Simulation summary

formula  system  method  remark  base-10 logarithm of the TiN(100)-to-SiO₂ uptake rate ratio at 150 °C  base-10 logarithm of the TiN(100)-to-SiO₂ uptake rate ratio at 250 °C  base-10 logarithm of the TiN(100)-to-SiO₂ uptake rate ratio at 350 °C
TiN(100) (bare) versus OH-terminated a-SiO₂ at 4.1 per nm²  initial uptake of (2,4-dimethylpentadienyl)(ethylcyclopentadienyl)ruthenium after the inhibitor butylphosphonic acid (100 Pa; a full layer wherever it stays), precursor partial pressure 10 Pa  transition-state theory on optB88-vdW//r2SCAN+rVV10 (no better than guessing on published processes)  r2SCAN+rVV10 missed its lab check on sticking probabilities; first steps on ideal surfaces, not a film's selectivity; one patch of a glass that a learned potential made; the slab has a lower form; this approach missed its lab check on selectivity; uptake on SiO2 is rough; uptake on TiN(100) may be too low  -91.7  -73.5  -60.3